Computed values

PtKIO$_{6}$ [P312] was studied in r2SCAN shifted to the HSE06 gap, where its E$_{onset}$ (direct absorption, α = 1/μm) equals 3.96 eV, its theoretical absorption onset energy minus bandgap equals 0.04 eV, its E$_{onset}$ (direct absorption, α = 10/μm) equals 4.34 eV, its direct absorption coefficient at 589 nm equals 0.00 per μm and its η$_{max}$ of an ideal 0.5 μm thick solar cell (direct transitions only) equals 0.0 %.